Calculated properties

Formula	Case	Theory	Remark	Thermochemical threshold at 0 K [eV]
gas-phase dissociative electron attachment e⁻ + MoO2Cl(OEt) → MoO2(OEt)⁻ + Cl	-	r2SCAN-D4//ωB97X-D3(BJ)	not checked against measurements	2.87
gas-phase electron-impact dissociative ionization SbH$_3$ + e⁻ → H⁺ + SbH$_2$ + 2e⁻	-	r2SCAN-D4//ωB97X-D3(BJ)	not checked against measurements	16.33
gas-phase dissociative ionization e⁻ + Cu(NH2)(acac) → Cu(acac) + NH2⁺ + 2 e⁻	acac: acetylacetonato	r2SCAN-D4//ωB97X-D3(BJ)	not checked against measurements; the double hybrid and the other functionals disagree	13.82
F atom elimination upon electron attachment to isolated CHF$_2$CF$_2$CHF$_2$ yielding CHF$_2$CF$_2$CHF⁻ as fragments held weakly together	parent molecule: 1,1,2,2,3,3-hexafluoropropane	PBE0-D3(BJ)//ωB97X-D3(BJ)	not checked against measurements	2.46
CFBr$_2$⁺ + Br + 2e⁻ channel in electron ionization of gaseous CFBr$_3$	-	CCSD(T)//ωB97X-D3(BJ)	-	10.51
gas-phase dissociative electron attachment e⁻ + Rh(MeCp)(cod) → Rh(cod) + MeCp⁻	cod: 1,5-cyclooctadiene	B2GP-PLYP-D3(BJ)//ωB97X-D3(BJ)	not checked against measurements	2.65
gas-phase electron-impact dissociative ionization ReO$_2$(OH) + e⁻ → O⁺ + ReO(OH) + 2e⁻	-	PBE0-D3(BJ)//ωB97X-D3(BJ)	not checked against measurements	20.65
gas-phase dissociative ionization e⁻ + AlMe(SMe) → Al(SMe)⁺ + CH3 + 2 e⁻	-	PBE0-D3(BJ)//ωB97X-D3(BJ)	not checked against measurements	9.94
electron-induced ion-pair dissociation of gaseous W(CO)$_3$(PH$_3$) into CO⁺ and W(CO)$_2$(PH$_3$)⁻	-	ωB97M-V//ωB97X-D3(BJ)	not checked against measurements	15.12
gas-phase dissociative electron attachment e⁻ + Zr(CH2tBu)Cl3 → Zr(CH2tBu)Cl2⁻ + Cl	-	r2SCAN-D4//ωB97X-D3(BJ)	not checked against measurements; a ground state's spin is unsure	4.10
the gas-phase dissociative ionization e⁻ + RhHF2 → RhF2⁺ + H + 2 e⁻	-	CCSD(T)//ωB97X-D3(BJ)	not checked against measurements	12.93
gas-phase ion-pair formation e⁻ + SiMe3(CH2tBu) → SiMe3⁻ + CH2tBu⁺ (rearranged) + e⁻	-	B2GP-PLYP-D3(BJ)//ωB97X-D3(BJ)	not checked against measurements	9.37
gas-phase dissociative ionization e⁻ + guan → (CH3)2CHNCNCH(CH3)2⁺ + NMe2 + 2 e⁻	parent molecule: the neutral radical of the N,N'-diisopropyl-2-dimethylamidoguanidinato ligand	r2SCAN-D4//ωB97X-D3(BJ)	not checked against measurements	8.75
neutral loss of OH on electron ionization of gaseous Ge(OH)$_2$ (products: Ge(OH)⁺ + OH + 2 e⁻)	-	CCSD(T)//ωB97X-D3(BJ)	not checked against measurements	11.44
PBr$_3$⁺ + O + 2e⁻ channel in electron ionization of gaseous POBr$_3$	-	PBE0-D3(BJ)//ωB97X-D3(BJ)	not checked against measurements	14.18
dissociative electron ionisation of an isolated LiI molecule into Li⁺, neutral I and 2 outgoing electrons	-	ωB97M-V//ωB97X-D3(BJ)	not checked against measurements	8.84
gas-phase electron-impact dissociative ionization SnClBr + e⁻ → Cl⁺ + SnBr + 2e⁻	-	PBE0-D3(BJ)//ωB97X-D3(BJ)	not checked against measurements	16.85
gas-phase dissociative electron attachment e⁻ + AlMe2(iBu) → AlMe2 + iBu⁻	-	CCSD(T)//ωB97X-D3(BJ)	not checked against measurements	3.29
gas-phase dissociative ionization e⁻ + AlMe2Cl → AlMe2⁺ + Cl + 2 e⁻	-	B2GP-PLYP-D3(BJ)//ωB97X-D3(BJ)	not checked against measurements	11.33
the gas-phase dissociative ionization e⁻ + i-C3F7I → i-C3F7 + I⁺ + 2 e⁻	parent molecule: heptafluoro-2-iodopropane	PBE0-D3(BJ)//ωB97X-D3(BJ)	-	12.38
gas-phase dissociative ionization e⁻ + i-C4H10 → tBu + H⁺ + 2 e⁻	parent molecule: isobutane	CCSD(T)//ωB97X-D3(BJ)	-	17.70
gas-phase dissociative electron attachment e⁻ + CF3CHFCF3 → i-C3F7 + H⁻	parent molecule: 1,1,1,2,3,3,3-heptafluoropropane	PBE0-D3(BJ)//ωB97X-D3(BJ)	not checked against measurements	3.55
gas-phase dissociative ionization e⁻ + InMe2(OiPr) → InMe(OiPr)⁺ + CH3 + 2 e⁻	-	B2GP-PLYP-D3(BJ)//ωB97X-D3(BJ)	not checked against measurements	8.87
dissociative electron attachment to gas-phase AsH$_2$(NH$_2$) yielding AsH(NH$_2$)⁻ + H	-	B2GP-PLYP-D3(BJ)//ωB97X-D3(BJ)	not checked against measurements	2.09
the gas-phase dissociative electron attachment e⁻ + (COF)2 → CFCFO⁻ + O	parent molecule: oxalyl fluoride	PBE0-D3(BJ)//ωB97X-D3(BJ)	not checked against measurements	5.32
CHFI⁺ + H + 2e⁻ channel in electron ionization of gaseous CH$_2$FI	-	PBE0-D3(BJ)//ωB97X-D3(BJ)	-	12.20
NbOBr$_2$⁺ + Br + 2e⁻ channel in electron ionization of gaseous NbOBr$_3$	-	CCSD(T)//ωB97X-D3(BJ)	not checked against measurements; some of this molecule's thresholds have a large triples correction	12.26
gas-phase electron-impact dissociative ionization BBr$_2$I + e⁻ → I⁺ + BBr$_2$ + 2e⁻	-	B2GP-PLYP-D3(BJ)//ωB97X-D3(BJ)	not checked against measurements	13.64
electron-induced ion-pair dissociation of gaseous SnCl$_2$(OH$_2$) into H$_2$O⁺ and SnCl$_2$⁻	-	ωB97M-V//ωB97X-D3(BJ)	not checked against measurements	11.54
the gas-phase dissociative electron attachment e⁻ + RuO2H → Ru(O)H⁻ + O	-	B2GP-PLYP-D3(BJ)//ωB97X-D3(BJ)	not checked against measurements; a ground state's spin is unsure; spin-contaminated	4.36
AsF$_3$⁺ + O + 2e⁻ channel in electron ionization of gaseous AsOF$_3$	-	PBE0-D3(BJ)//ωB97X-D3(BJ)	not checked against measurements	14.88
YCl$_2$(AsH$_3$)⁺ + Cl + 2e⁻ channel in electron ionization of gaseous YCl$_3$(AsH$_3$)	-	r2SCAN-D4//ωB97X-D3(BJ)	not checked against measurements	11.27